Simulation summary

Compound; Symmetry; System; Theory; Remark; Result
hydroxylated hexagonal La2O3(0001) (10.0 OH/nm²); -; "C atom (in C2H3O2; bonded to 2 O and C) of reacted acetic acid (split into C2H3O2 (on La) and H (on O)), adsorbate coverage of 0.83 per nm²"; r2SCAN+rVV10; "one of several forms of this termination; the surface is metastable, as it has a lower form; other products may be lower"; "internuclear distance of the carbon-oxygen bond 1.26 angstrom; bonded C–C distance 1.51 angstrom; vertical offset Δz from the highest non-H atom of the pre-adsorption surface 1.3 angstrom"
pristine platinum (111) substrate; -; "C atom (in C3NiO3; bonded to O and Ni) of the adsorbed product of the step Ni(CO)4 → Ni(CO)3* + CO*, adsorbate coverage of 0.94 per nm²"; r2SCAN+rVV10; "the program warned about the relaxation's electronic state; the product may have lower forms"; "internuclear distance of the carbon-oxygen bond 1.13 angstrom; internuclear distance of the carbon-nickel bond 1.76 angstrom; vertical offset Δz from the highest non-H atom of the pre-adsorption surface 3.8 angstrom"
bare, unpassivated (001) surface of the C54 polymorph of TiSi2; -; "C atom (bonded to O and Co; one of 2 alike) of intact adsorbed dicobalt hexacarbonyl tert-butylacetylene, adsorbate coverage of 0.64 per nm²"; r2SCAN+rVV10; "the thin slab distorts; the surface is metastable, as it has a lower form; partly dissociated, with a bond stretched by over 18%"; "internuclear distance of the carbon-oxygen bond 1.14 angstrom; internuclear distance of the carbon-cobalt bond 1.76 angstrom; vertical offset Δz from the highest non-H atom of the pre-adsorption surface 3.5 angstrom"
cubic indium sesquioxide; -; titanium-on-indium substitution complexed with a carbon-on-oxygen substitution, defect charge +1, C1 point symmetry; PBEsol at r2SCAN's lattice; -; C–O bond length at the defect 1.485 angstrom
hydroxylated wurtzite ZnO(0001), with 5.6 bridging OH per nm²; -; "C atom (in C2H3O2; bonded to 2 O and C) of the adsorbed product of the step OH* + AcOH → OAc* + H2O, coverage 0.92 per nm²"; r2SCAN+rVV10; "the slab has an unscreened polarization field; the product may have lower forms"; "internuclear distance of the carbon-oxygen bond 1.26 angstrom; bonded C–C distance 1.51 angstrom; vertical offset Δz from the highest non-H atom of the pre-adsorption surface 1.2 angstrom"
pristine p(2×2)-reconstructed Ge(100) with buckled dimers; -; "C atom (in CO; bonded to O, and to Ge of the surface) of reacted W(CO)6 (split into C5O5W (on Ge) and CO (on Ge)), adsorbate coverage of 0.78 per nm²"; r2SCAN+rVV10; other products may be lower; "internuclear distance of the carbon-oxygen bond 1.14 angstrom; distance from adsorbate C to the bonded surface Ge atom 1.97 angstrom; vertical offset Δz from the highest non-H atom of the pre-adsorption surface 1.0 angstrom"
ordered Hf0.5Zr0.5O2; Pc; scandium-on-hafnium substitution complexed with a carbon-on-oxygen substitution, polar o-phase, alternating Hf/Zr (001) layers, q = +2, 3-coordinate O site, defect point group C1; HSE06 at r2SCAN's lattice; -; smallest bond length r(C–O) at the defect centre 1.354 angstrom